DFT results

## decomposition of adsorbed CH3OH to adsorbed CH3 and adsorbed OH on Hf/N-terminated HfN(100)
rev-vdW-DF2 results
remark: this method missed its lab check
forward activation barrier from the adsorbed reactant: 0.88 eV
transition-state energy referenced to the vapour-phase reactant: -0.02 eV

## Si(OEt)4 adsorbed on bare Ta(110), coverage 0.81 per nm², reacted: split into SiC6H15O3 (on Ta) and C2H5O (on Ta), 1 Si-O bond opened
rev-vdW-DF2 results
remark: the same calculation in r2SCAN+rVV10 missed its lab check; other products may be lower
E_ads for reactive adsorption from the gas phase (negative if exothermic): -3.66 eV

## reactant complex of the gas-phase abstraction Hf(N(CH3)2)3Cp + CH3 → Hf(CH3NCH2)(N(CH3)2)2Cp + CH4, doublet
r²SCAN-D4//ωB97X-D3(BJ) results
remark: not checked against measurements
enthalpy at 298 K with respect to the infinitely separated reactants: -7.0 kJ mol⁻¹

## otherwise hydrogen-terminated Si(110) surface, band of the Si-H stretch of SiH bonded to three Si (4 modes per cell) at the reacting site after the step SiCl4(g) → SiCl3* + Cl* (at two bonded surface atoms (bare Si and bare Si)), 1.3 nm² cell
rev-vdW-DF2 results
remark: the product may have lower forms
intensity-weighted ⟨ν̃_harm⟩: 2116 cm^-1